Calculated properties

When As2O8Pd3 (#2) is calculated with r²SCAN, the hole effective mass along a direction 12° from [101] is 3.2 m_0, the hole effective mass along a direction 23° from [10−1] is 6.7 m_0 and the effective mass of holes at 3° to the ac-plane normal is 23 m_0.

We ran r2SCAN+rVV10 on GeNbRbS5 (#2) and found that its hole band mass in a direction inclined at 15° to [100] is 1.4 m_0, its hole effective mass along a direction 25° from [1−10] is 2.1 m_0 and its effective mass of holes at 12° to the ab-plane normal is 4.4 m_0.

We ran r2SCAN+rVV10 on Cs4ZnSb2 (R-3m) and found that its mh* (ab plane) is 1.7 m_0 and its hole effective mass along the c axis is 1.6 m_0.

We ran r2SCAN+rVV10 on AgZn2GaTe4 (I-42m) and found that its mh* (ab plane) is 0.53 m_0 and its hole effective mass along the c axis is 0.51 m_0.

We ran r2SCAN+rVV10 on C2H2CdIN3S (#60) and found that its hole effective mass along the c axis is 4.8 m_0, its mh* (∥ b) is 21 m_0 and its hole effective mass along the a axis is 40 m_0.

We ran r²SCAN on Na4Be(NH2)6 (Fdd2) and found that its hole effective mass along the a axis is 3.9 m_0, its mh* (∥ b) is 11 m_0 and its hole effective mass along the c axis is 42 m_0.

When Mg4OP2 (#139) is calculated with r²SCAN, the mh* (ab plane) is 1.4 m_0 and the hole effective mass along the c axis is 0.36 m_0.

When C13H16N4O4S (#2) is calculated with r2SCAN+rVV10, the hole band mass in a direction inclined at 4° to [100] is 2.9 m_0, the hole eff. mass (14° from c) is 26 m_0 and the effective mass of holes at 7° to the ac-plane normal is 46 m_0.

We ran r²SCAN on Tl5BiF8 (thallium bismuth fluoride) (#166) and found that its mh* (ab plane) is 1.4 m_0 and its hole effective mass along the c axis is 7.3 m_0.

We ran r²SCAN on CuO6PoRa2 (#139) and found that its mh* (ab plane) is 2.1 m_0 and its hole effective mass along the c axis is 0.77 m_0.

When C2H6AlF4N5 (#43) is calculated with r2SCAN+rVV10, the hole effective mass along the c axis is 5.8 m_0, the hole effective mass along the a axis is 18 m_0 and the mh* (∥ b) is 34 m_0.

We ran r²SCAN on BaNbO8P2 (#12) and found that its mh* (∥ b) is 5.4 m_0.

We ran r²SCAN on Cs2LiH3 (cesium lithium hydride) (#63) and found that its hole effective mass along the c axis is 2.9 m_0, its hole effective mass along the a axis is 3.0 m_0 and its mh* (∥ b) is 5.5 m_0.

When F3MoO (#8) is calculated with r2SCAN+U+rVV10, the [101] hole mass is 3.0 m_0.

We ran r2SCAN+rVV10 on KPb2InBr6 (potassium lead indium bromide) (#146) and found that its mh* (ab plane) is 3.1 m_0 and its hole effective mass along the c axis is 2.1 m_0.

We ran r²SCAN on Li2SrRu2O7 (lithium strontium ruthenium oxide) (#139) and found that its mh* (ab plane) is 1.2 m_0 and its hole effective mass along the c axis is 16 m_0.

When K2UTiS6 (potassium uranium titanium sulfide) (#8) is calculated with r²SCAN, the mh* (∥ b) is 0.42 m_0, the hole effective mass along the a axis is 0.55 m_0 and the out-of-plane hole effective mass (⊥ ab) is 15 m_0.

We ran r²SCAN on Zn4NiSe5 (P1) and found that its valence-band hole effective mass at an angle of 33° to the reciprocal axis a* is 0.17 m_0, its hole effective mass along a direction 8° from [110] is 0.80 m_0 and its hole effective mass along a direction 15° from [1−11] is 3.0 m_0.

When ScSnTaO6 (P42nm) is calculated with r²SCAN, the mh* (ab plane) is 1.8 m_0 and the hole effective mass along the c axis is 2.1 m_0.

We ran r2SCAN+rVV10 on C9H11ClN6O2 (P21) and found that its mh* (∥ b) is 5.8 m_0.

When RbCdAuSe2 (Cmme) is calculated with r2SCAN+rVV10, the mh* (∥ b) is 0.44 m_0, the hole effective mass along the c axis is 0.72 m_0 and the hole effective mass along the a axis is 2.8 m_0.

We ran r²SCAN on LiBrF4 (C2/c) and found that its effective mass of holes at 22° to the ab-plane normal is 9.7 m_0, its mh* (∥ b) is 12 m_0 and its hole effective mass along a direction 3° from [10−1] is 16 m_0.

We ran r²SCAN on Ag2CuPtO4 (silver copper platinum oxide) (#10) and found that its mh* (∥ b) is 1.6 m_0, its hole effective mass along the a axis is 1.6 m_0 and its out-of-plane hole effective mass (⊥ ab) is 6.3 m_0.

We ran r2SCAN+rVV10 on BaBr6Ge2 (#12) and found that its mh* (∥ b) is 0.13 m_0, its effective mass of holes at 3° to the ab-plane normal is 41 m_0 and its hole band mass in a direction inclined at 3° to [100] is 46 m_0.

When Rb3PrPm2O6 (rubidium praseodymium promethium oxide) (#12) is calculated with r²SCAN, the hole band mass in a direction inclined at 11° to [100] is 2.5 m_0, the mh* (∥ b) is 2.8 m_0 and the effective mass of holes at 11° to the ab-plane normal is 5.0 m_0.

We ran r²SCAN on InAlF4 (C2/c) and found that its hole effective mass along the c axis is 0.58 m_0 and its mh* (∥ b) is 1.4 m_0.

When C16H16NO2Ru (#2) is calculated with r2SCAN+rVV10, the hole band mass in a direction inclined at 10° to [100] is 7.3 m_0 and the effective mass of holes at 12° to the b-axis is 39 m_0.

When BiGeLaO5 (#61) is calculated with r²SCAN, the hole effective mass along the a axis is 8.5 m_0, the hole effective mass along the c axis is 30 m_0 and the mh* (∥ b) is 33 m_0.

We ran r²SCAN on K3ScU2O9 (potassium scandium uranium oxide) (#164) and found that its mh* (ab plane) is 2.2 m_0 and its hole effective mass along the c axis is 1.4 m_0.

When Li5PS4Cl2 (Amm2) is calculated with r²SCAN, the mh* (∥ b) is 0.66 m_0, the hole effective mass along the c axis is 4.2 m_0 and the hole effective mass along the a axis is 5.4 m_0.

When GaNaSSe (#24) is calculated with r2SCAN+rVV10, the hole effective mass along the c axis is 0.41 m_0, the hole effective mass along the a axis is 1.1 m_0 and the mh* (∥ b) is 1.2 m_0.

When C8H10BrNO (#2) is calculated with r2SCAN+rVV10, the effective mass of holes at 6° to the b-axis is 6.4 m_0 and the valence-band hole effective mass at an angle of 11° to the reciprocal axis a* is 28 m_0.